Simulation summary

- Ag2Pd9Sc in P4/mmm: r²SCAN lattice parameter along the a axis 3.964 Å, unit cell dimension c 11.86 Å
- Hg3BeSe2Te2 in Pmm2, neutral Hg-on-Te antisite (next to 4 Hg), 32-atom supercell: r²SCAN average outward displacement of the defect's nearest neighbors -0.014 Å, maximum host-atom displacement Δr_max 0.768 Å
- PbZrF6 (lead hexafluorozirconate), (110) thin film, ≈9 Å thick, F → H substitution at the outermost F sites: WC IP 6.01 eV
- FeZnPO5 in P-1, neutral O vacancy (site 4 of 5), 32-atom supercell: HSE calculated width of the largest electronic gap close to EF 2.149 eV, calculated E_LUMO − E_HOMO 2.149 eV, net spin magnetisation per cell 0.000 Bohr magnetons, largest on-site spin moment 4.095 Bohr magnetons
- V2Nb2C3(001) in C2/m, 10.0 Å thick layer: HSE03 calculated VBM–CBM gap 0.00 eV
- CuWTi, (100) thin film, ca. 8 Å thick, in the ordered crystal's own setting, outermost Cu sites occupied by Pt: N12 vacuum work function 3.72 eV
- AlNbCN in P3m1: r2SCAN+SOC electronic density of states near the Fermi level (within about 0.4 eV) 0.160 states/eV per atom
- AlGaZr4 in P4/mcc: WC electronic density of states near the Fermi level (within about 0.4 eV) 1.188 states/eV per atom
- TaZrC2(010) in Pmmn, 4.6 Å thick layer: HSE electronic density of states near the Fermi level (within about 0.2 eV) 0.280 states/eV per atom
- TaNbC2 in R3m, (11-20) surface, 9.3 Å film: HSE12s+SOC calculated VBM–CBM gap 0.00 eV
- Cu2Pt3Ba in P6/mmm, La at the Ba position, sublattice concentration 1/6: r2SCAN+SOC substitutional energy -1.24 eV
- Zn2Au2LaBa in P-3m1: OFR2 electronic density of states near the Fermi level (within about 0.4 eV) 0.745 states/eV per atom
- CsKNiCl5 in Imm2: SevenNet-l3i5+D3(BJ) (machine-learned potential) (remark: doubtful: the cell and its end members may not have kept one structure) K2NiCl5–Cs2NiCl5 mixing energy (I4mm endmembers as reference) 11.90 meV per atom
- A15 SnV3, Mo at the vanadium position, sublattice concentration 1/24: MACE-MPA-0 (machine-learned potential) substitutional energy -0.07 eV
- Ti7WSi5Ge3 in Pm, neutral Ge vacancy (next to 2 Ge, 2 Si, 7 Ti and 1 W), relative to the pure elements, supercell of 32 atoms: DFT-LDA (remark: doubtful: it includes the strain energy of another functional's geometry) defect formation energy 2.19 eV
- FeNi5 in P4/mmm, (101) surface, 11.9 Å film: HSEsol vacuum work function 4.23 eV
- Ni2CoRu(10-10) in R-3m, 4.4 Å thick layer: HSE magnetic moment 1.41 μB per atom
- La4RuGa2 in P1: r²SCAN electronic density of states near the Fermi level (within about 0.4 eV) 0.786 states/eV per atom
- Cu3Au-type InPt3, Mo at the In position, sublattice concentration 1/8: optB86b-vdW (remark: doubtful: it includes the strain energy of another functional's geometry) substitutional energy -0.21 eV
- Al3IrTi in Pm-3m, neutral interstitial H atom, relative to the pure elements, supercell of 30 atoms: r²SCAN defect formation energy 0.88 eV
- In2CuNb in P4/mmm, Mo at the Nb position, sublattice concentration 1/8: HSE substitutional energy 1.21 eV
- CoAsO4(110) in Imma, 6.0 Å thick layer: r²SCAN IP 6.50 eV
- Pt2Rh5(100) in I4/mmm, 5.4 Å thick layer: HSE calculated VBM–CBM gap 0.00 eV
- Mg2HgZn2Te5 in Imm2, neutral Zn-on-Mg antisite, 30-atom cell, from the pure elements: r2SCAN+SOC (remark: doubtful: it includes the strain energy of another functional's geometry) defect formation energy 1.04 eV